MACE-MPA-0+D3(BJ) (machine-learned potential) run on ordered Ga₀.₅Al₀.₅As (P3m1) finished: V/N = 22.9 A^3/atom
DFT-LDA run on In₂S₃(112̄0) surface (R3̄), t_film = 12.9 Å finished: conduction band minimum below the vacuum level = 5.72 eV
r2SCAN meta-GGA run on PdNiSi2 (Pmc21) finished: electronic density of states near the Fermi level (within about 0.2 eV) = 0.259 states/eV per atom
MS2 run on ordered Sn₀.₁₂₅Si₀.₃₇₅Ge₀.₅ (P1), Bi replacing Ge (site 1 of 4), substitution level 1/16 (remark: doubtful: it includes the strain energy of another functional's geometry) finished: substitution energy = 1.66 eV